Calculated properties

Crystal; Case; Method; Remark; Average relative change in lattice parameter for an unconstrained cell [%]; Solute lattice expansion coefficient (linear strain per solute number density) [Å3]
crystalline germanium (Fd-3m) doped to 1.4×10²¹ cm⁻³ with substitutional oxygen (3.12 atomic percent); periodic array of neutral dopants, at the undoped r2SCAN lattice, site symmetry mm2; r2SCAN; "the host is distorted throughout the cell; another form is close in energy, and other methods may prefer it"; -0.624; -4.57